Simulation summary

Crystal; Case; Functional; Remark; Lasting energy change (of the relaxed slab and whatever left it, at rest, over the untouched slab and the free projectile) [eV]
Si(111), with one H on each top Si atom, after 7.8 exchanges per nm² of H for F; one impact of a neutral 25 eV Ar atom, incident along the normal, on a line that passes 1.72 Å from F 1.6 Å above the top and 1.72 Å from Si at the top, slab at 0 K; r2SCAN meta-GGA; "not checked against measurements; the slab is thin for this impact; one trajectory, not a mean"; 7.64
α-quartz SiO₂(0001) with 9.7 geminal silanols per nm², F-substituted at 9.7 OH sites per nm²; one impact of a neutral 50 eV Ar atom, perpendicular incidence, path 1.19 Å from F lying 1.3 Å above the top and 1.39 Å from Si lying at the top itself, slab temperature 0 K; r²SCAN+rVV10 on r²SCAN geometries; "not checked against measurements; one trajectory, not a mean"; 4.00